First-principles data

Task: estimate the LAK on r²SCAN geometries result for a Zn atom (neighbours O at 1.91, 1.97, 2.04 and 2.12 Å; nearest metal Ga at 3.00 Å; 7.98 Å from the defect) at an O vacancy holding one H (charge 0; as H on metal; the missing O was bonded to 3 In and 1 Zn; nearest metals In at 2.1 Å, Zn at 2.3 Å, In at 2.5 Å, In at 2.8 Å and Ga at 3.0 Å) in non-crystalline InGaZnO4 (remark: a learned potential made the glass; this form is never the stable one in HSE06).
Answer: s-projected atomic spin population (PAW sphere) 0.005 electrons, α minus β p-electron population in the atom's PAW sphere 0.005 electrons and on-site d spin population (PAW sphere) 0.002 electrons